Task: estimate the DFT-r2SCAN result for Sr2(SeO4)F2 in C2/c.
Answer: band-gap shift per unit pressure 37.5 meV/GPa, calculated derivative of the band gap with respect to ln V -2.59 eV, calculated change in the smallest direct energy gap per unit volumetric strain -2.74 eV and modulus of hydrostatic compression 69.0 GPa

Q: What does r²SCAN+rVV10 give for Rb₂Cu₂PaSe₄ in C2/m, no. 12?
A: The magnetic moment per atom is 0.00 Bohr magnetons per atom.